Calculated properties

ordered Hf₀.₅Zr₀.₅O₂ [Pc, no. 7], O vacancy neighboring Si replacing Hf, polar orthorhombic phase, Hf and Zr in alternate (001) planes, charge -1, spin 1/2, on the O site with 2 Hf and 1 Zr at a mean 2.11 Å, about C1 symmetry, nucleus: Zr with 7 O at 2.09 to 2.29 Å, 3.12 Å from the atom with the most spin
functional: PBEsol on HSE06 geometries
remark: the isotropic part lacks core polarization
⁹¹Zr dipolar hyperfine term T (A∥ = a_iso + 2T): -4.83 MHz

baddeleyite (zirconium dioxide), O vacancy neighboring Y replacing Zr, charge 0, spin 1/2, on the O site with 3 Zr at a mean 2.09 Å, about C1 symmetry, nucleus: Zr with 6 O at 2.04 to 2.26 Å, with the most spin
functional: PBEsol on HSE06 geometries
remark: hardly checked against measurements for such a metal; the orbital term is left out, and may be large; the isotropic part lacks core polarization
⁹¹Zr dipolar hyperfine term T (A∥ = a_iso + 2T): -15.0 MHz